Cd2Pb2SeTe3 (R3m, rhombohedral) by DFT (r2SCAN) → directional harmonic mean hole mass ⟨1/mh*⟩⁻¹ 0.721 m_e
Cu2CdSnSSe3 (Cm) by r2SCAN+rVV10 → average volume per atom 23.3 A^3/atom
Ba3SrO4 (Cmmm) by HISS → average volume per atom 20.0 A^3/atom
Ba2MgSe2Cl2 (I4/mmm), on the lattice of Ba2MgS2Cl2 by DFT (r2SCAN) → lowest zone-centre optic mode frequency (negative when imaginary) -49.61 cm⁻¹, one-third of the trace of the high-frequency dielectric tensor 4.101, mean long-wavelength refractive index 2.025, extraordinary minus ordinary refractive index -0.094